First-principles data

When one Ne atom in non-crystalline Al3O3N (at one cell's bottleneck, in a ring of 5 Al, 1 N and 4 O atoms, centred 1.61 Å from the nearest atom of the undisturbed glass, closest contact Ne to O 2.12 Å) is calculated with transition-state theory on r2SCAN+rVV10 (remark: not checked against measurements; a learned potential made the glass; uncertain by an order of magnitude or more; a real film may be far more permeable), the log10 of the permeability in mol/(m s Pa) (that cell's, dilute gas, 25 °C) is -64.4, the log10 of the permeability in mol/(m s Pa) (that cell's, dilute gas, 200 °C) is -45.7 and the log10 of the permeability in mol/(m s Pa) (that cell's, dilute gas, 400 °C) is -36.3. When the band of the symmetric Mo-N stretch of N bonded to two C and two Mo (mixed with the torsion of CH3 bonded to N; motion of the slab's own bonds; one mode per cell) at the reacting site after the step SiMe3(NMe2) → SiMe3* + NMe2* on (2×1)-O on Mo(110), 0.5 ML, threefold hollow adsorption (cell covering 1.1 square nanometres) is calculated with r2SCAN+rVV10 (remark: the product may have lower forms; less sure, as it couples to atoms that were held), the share of the named motion in the band is 34 %. When the band of the Ge-B stretch of BH2 bonded to two Ge (the lower in wavenumber of 2 such; one mode per cell) at the reacting site after the step BH3(g) → BH2* + H* (at the two atoms of one dimer (bare Ge and bare Ge)) on adsorbate-free Si(001)-(2x1) (cell covering 2.4 square nanometres) is calculated with PBEsol (remark: the product may have lower forms), the mean length of the stretching bonds is 2.170 Å. When an undercoordinated As with two Ga neighbours and one As neighbour near the Al2O3/GaAs(001) interface with an As-terminated GaAs (1.2 Å into the GaAs from interface 1, the upper As-terminated (001) face of GaAs against Al2O3, total charge 0, reaction: As-H → bare As + H in a nearby bond) is calculated with r2SCAN (remark: one path at one site in one model; not checked against measurements), the forward barrier is 1.03 eV.